{"formula": "reaction 3/2 [RhCl3]2(g) + 7/2 Si2H6(g) → Rh3Si4(s) + 3 SiHCl3(g) + 9 H2(g)", "xc": "ωB97M-V with measured sublimation enthalpies and rev-vdW-DF2's formation energy of the solid", "remark": "this method missed its lab check", "enthalpy change of the reaction at 298 K [eV]": -21.23}